DFT results

1. wurtzite AlN in which Zn replaces 12.5% of the cations and 4.17% of the N sites are left vacant for charge compensation, zero stress, one Al42Zn6N46 SQS supercell, best unconstrained minimum-energy path found for switching 48 f.u.: HSE06 on r²SCAN+rVV10 geometries (remark: not checked against measurements) polarization switching barrier 74.8 meV per formula unit
2. wurtzite AlN with Er on 8.33% of the cation sites, stress-free, one quasi-random Al44Er4N48 cell, lowest unconstrained path found for polarization reversal in 48 formula units: HSE06 on r²SCAN+rVV10 geometries (remark: not checked against measurements) polarization switching barrier 70.8 meV per formula unit
3. polar orthorhombic (Pca21) HfO2 with Gd on 12.5% of the cation sites and Nb on 12.5% of the cation sites, stress-free, one quasi-random Hf24Gd4Nb4O64 cell, lowest unconstrained path found for polarization reversal in 32 formula units: PBEsol (remark: not checked against measurements) polarization switching barrier 27.7 meV per formula unit
4. Al/Ta co-substituted Pca2₁ Hf0.5Zr0.5O2 (Al on 3.12% of cation sites, Ta on 3.12% of cation sites), zero external stress, single Hf15Zr15AlTaO64 SQS cell, concerted ferroelectric switching by O migration across the cation layers via Pbcm: r²SCAN+rVV10 (remark: not checked against measurements) polarization switching barrier 145.6 meV per formula unit, reaction energy of polarization switching, E_final − E_initial, without dopant rearrangement -1.0 meV per formula unit, spontaneous polarization Ps (half the switched charge along c) 70.5 μC/cm²
5. wurtzite ZnO with Cd on 4.17% of the cation sites, stress-free, one quasi-random Zn46Cd2O48 cell, lowest unconstrained path found for polarization reversal in 48 formula units: r²SCAN+rVV10 (remark: not checked against measurements) polarization switching barrier 64.5 meV per formula unit
6. polar orthorhombic (space group No. 29) HfO2 with Sc on 6.25% of cation sites, compensating V_O on 1.56% and uncompensated V_O on 1.56% of O sites, zero stress, one Hf30Sc2O62 SQS supercell, best unconstrained minimum-energy path found for switching 32 f.u.: PBEsol (remark: not checked against measurements; a path that begins at a vacancy wasn't tried) polarization switching barrier 50.5 meV per formula unit
7. polar orthorhombic (Pca21) ZrO2 with Al on 6.25% of the cation sites and compensating vacancies on 1.56% of the O sites, (001) thin film, 0% epitaxial strain, one Zr30Al2O63 SQS supercell, lowest unconstrained path found for ferroelectric switching of 32 f.u.: r²SCAN+rVV10 (remark: not checked against measurements) polarization switching barrier 20.8 meV per formula unit
8. w-GaN:B with B at 8.33% of cation sites, zero stress, one Ga44B4N48 SQS supercell, best unconstrained minimum-energy path found for switching 48 f.u.: LDA (remark: not checked against measurements) polarization switching barrier 118.1 meV per formula unit
9. Gd/Ta co-substituted Pca2₁ HfO2 (Gd on 12.5% of cation sites, Ta on 12.5% of cation sites), zero external stress, single Hf24Gd4Ta4O64 SQS cell, concerted ferroelectric switching by O migration across the cation layers via Pbcm: r2SCAN (remark: not checked against measurements) polarization switching barrier 151.8 meV per formula unit, reaction energy of polarization switching, E_final − E_initial, without dopant rearrangement 0.5 meV per formula unit, spontaneous polarization Ps (half the switched charge along c) 69.2 μC/cm²
10. w-AlN:Lu with Lu at 4.17% of cation sites, stress-free, one Al46Lu2N48 SQS, homogeneous ferroelectric reversal along the path through the layered-hexagonal nonpolar reference: r2SCAN (remark: not checked against measurements) polarization switching barrier 226.4 meV per formula unit, reaction energy of polarization switching, E_final − E_initial, without dopant rearrangement 0.0 meV per formula unit, spontaneous polarization Ps (half the switched charge along c) 131.8 μC/cm²
11. ZrO2 (Pca2₁) doped with Si at 6.25% of the cation sublattice, (001) epitaxial film, biaxial strain of -3%, alloy modelled by one Zr30Si2O64 SQS, spatially uniform switching where the spacer layers turn polar and the polar layers turn into spacers: r2SCAN (remark: not checked against measurements) polarization switching barrier 46.4 meV per formula unit, reaction energy of polarization switching, E_final − E_initial, without dopant rearrangement 0.0 meV per formula unit, spontaneous polarization Ps (half the switched charge along c) 55.5 μC/cm²
12. Al/Ta co-substituted Pca2₁ ZrO2 (Al on 3.12% of cation sites, Ta on 3.12% of cation sites), zero stress, one Zr30AlTaO64 SQS supercell, best unconstrained minimum-energy path found for switching 32 f.u.: HSE06 on r²SCAN+rVV10 geometries (remark: not checked against measurements) polarization switching barrier 21.2 meV per formula unit
13. polar orthorhombic (Pca21) ZrO2 with Sc on 6.25% of the cation sites and compensating vacancies on 1.56% of the O sites, (111) epitaxial film, biaxial strain of 0%, alloy modelled by one Zr30Sc2O63 SQS, spatially uniform switching where the spacer layers turn polar and the polar layers turn into spacers: r²SCAN+rVV10 (remark: not checked against measurements) polarization switching barrier 35.8 meV per formula unit, reaction energy of polarization switching, E_final − E_initial, without dopant rearrangement 12.6 meV per formula unit, spontaneous polarization Ps (half the switched charge along c) 49.5 μC/cm², out-of-plane component of the spontaneous polarization (Ps) 28.8 μC/cm²
14. polar orthorhombic (Pca21) ZrO2 with Yb on 12.5% of the cation sites and compensating vacancies on 3.12% of the O sites, stress-free, one quasi-random Zr28Yb4O62 cell, uniform polarization reversal through the tetragonal structure: HSE06 on r²SCAN+rVV10 geometries (remark: not checked against measurements; the path passes a structure below both polar states) polarization switching barrier 8.9 meV per formula unit
15. In/Nb co-substituted Pca2₁ ZrO2 (In on 6.25% of cation sites, Nb on 6.25% of cation sites), stress-free, single Zr28In2Nb2O64 special quasirandom structure, collective polarization reversal through the nonpolar tetragonal intermediate: r²SCAN+rVV10 (remark: not checked against measurements) polarization switching barrier 37.6 meV per formula unit, reaction energy of polarization switching, E_final − E_initial, without dopant rearrangement -0.9 meV per formula unit, spontaneous polarization Ps (half the switched charge along c) 53.6 μC/cm²
16. polar orthorhombic (Pca21) HfO2 with Ca on 3.12% of the cation sites and compensating vacancies on 1.56% of the O sites, (111) epitaxial film, biaxial strain of -1%, alloy modelled by one Hf31CaO63 SQS, spatially uniform switching where the spacer layers turn polar and the polar layers turn into spacers: PBEsol (remark: not checked against measurements) polarization switching barrier 69.2 meV per formula unit, reaction energy of polarization switching, E_final − E_initial, without dopant rearrangement 23.0 meV per formula unit, spontaneous polarization Ps (half the switched charge along c) 52.1 μC/cm²
17. polar orthorhombic (space group No. 29) ZrO2 with Al on 6.25% of cation sites, compensating V_O on 1.56% and uncompensated V_O on 1.56% of O sites, zero stress, one Zr30Al2O62 SQS supercell, best unconstrained minimum-energy path found for switching 32 f.u.: r²SCAN+rVV10 (remark: not checked against measurements; the saddle is unconfirmed; a path that begins at a vacancy wasn't tried) polarization switching barrier 65.6 meV per formula unit
18. polar orthorhombic (Pca21) HfO2 with Mg on 3.12% of the cation sites and compensating vacancies on 1.56% of the O sites, (111) film, +1% biaxial strain, Hf31MgO63 SQS cell, homogeneous polarization switching via Pbcm with O crossing the cation planes: r2SCAN (remark: not checked against measurements) polarization switching barrier 176.3 meV per formula unit, reaction energy of polarization switching, E_final − E_initial, without dopant rearrangement -0.9 meV per formula unit, spontaneous polarization Ps (half the switched charge along c) 69.6 μC/cm²
19. Ge-doped polar orthorhombic (Pca2_1) ZrO2 with Ge on 3.12% of the cation sites and uncompensated vacancies on 1.56% of the O sites, zero external stress, single Zr31GeO63 SQS cell, concerted ferroelectric switching by O migration across the cation layers via Pbcm: PBEsol (remark: not checked against measurements) polarization switching barrier 129.2 meV per formula unit, reaction energy of polarization switching, E_final − E_initial, without dopant rearrangement -0.1 meV per formula unit, spontaneous polarization Ps (half the switched charge along c) 67.8 μC/cm²
20. wz-Ga0.75Sc0.25N with O impurities on 12.5% of anion lattice sites, compensated by vacancies on 4.17% of cation lattice sites, stress-free, one Ga34Sc12N42O6 SQS, homogeneous ferroelectric reversal along the path through the layered-hexagonal nonpolar reference: r²SCAN+rVV10 (remark: not checked against measurements) polarization switching barrier 235.8 meV per formula unit, reaction energy of polarization switching, E_final − E_initial, without dopant rearrangement 7.5 meV per formula unit
21. Y/Ta co-substituted Pca2₁ Hf0.5Zr0.5O2 (Y on 3.12% of cation sites, Ta on 3.12% of cation sites), zero external stress, single Hf15Zr15YTaO64 SQS cell, concerted ferroelectric switching by O migration across the cation layers via Pbcm: LDA (remark: not checked against measurements) polarization switching barrier 145.4 meV per formula unit, reaction energy of polarization switching, E_final − E_initial, without dopant rearrangement 0.4 meV per formula unit, spontaneous polarization Ps (half the switched charge along c) 66.8 μC/cm²
22. polar orthorhombic Hf0.5Zr0.5O2 whose cation sites are 3.12% Ga and 3.12% Sc, with 1.56% of the O sites vacant to compensate, stress-free, single Hf15Zr15GaScO63 special quasirandom structure, collective polarization reversal through the nonpolar tetragonal intermediate: r²SCAN+rVV10 (remark: not checked against measurements) polarization switching barrier 51.5 meV per formula unit, reaction energy of polarization switching, E_final − E_initial, without dopant rearrangement 31.4 meV per formula unit, spontaneous polarization Ps (half the switched charge along c) 48.1 μC/cm²
23. polar orthorhombic (Pca21) Hf0.5Zr0.5O2 with Al on 12.5% of the cation sites, Ti on 6.25% of the cation sites and compensating vacancies on 3.12% of the O sites, stress-free, one quasi-random Hf13Zr13Al4Ti2O62 cell, uniform polarization reversal with the polar and spacer layers swapping roles: PBEsol (remark: not checked against measurements; a more distorted form of the stress-free polar phase is lower) polarization switching barrier 30.0 meV per formula unit, reaction energy of polarization switching, E_final − E_initial, without dopant rearrangement -0.7 meV per formula unit, spontaneous polarization Ps (half the switched charge along c) 40.4 μC/cm²
24. polar orthorhombic ZrO2 whose cation sites are 3.12% Al and 3.12% Sc, with 1.56% of the O sites vacant to compensate, zero external stress, single Zr30AlScO63 SQS cell, concerted ferroelectric switching by O migration across the cation layers via Pbcm: r2SCAN (remark: not checked against measurements) polarization switching barrier 128.7 meV per formula unit, reaction energy of polarization switching, E_final − E_initial, without dopant rearrangement 2.8 meV per formula unit, spontaneous polarization Ps (half the switched charge along c) 69.7 μC/cm²